First-principles data

ZrRuCo₄ (F4̄3m, cubic) was studied in r²SCAN, where its total magnetic moment per atom equals 1.29 μB per atom.
Cr2Co2NiPt3 (Fmmm) was studied in GGA-PBEsol (remark: doubtful), where its ρ equals 14.21 g/cm^3, its average nearest-neighbour interatomic distance equals 2.608 Å, its lattice constant a equals 7.324 Å, its length of lattice vector b equals 7.432 Å, its cell length c equals 7.438 Å and its average nearest-neighbor distance around Pt (CN = 12) equals 2.616 Å.
Within r²SCAN, a neutral Zrᵢ center in Zr₂Cu₂Ga₃ (P2₁/m, monoclinic) (28-atom cell) is found to have a DOS within ~0.4 eV of EF of 0.379 states/eV per atom.
Within optB88-vdW, the (001) facet of HfGe (Fm3̄m, cubic) (5.4 Å film) is found to have a surface energy γ of 1.17 J/m².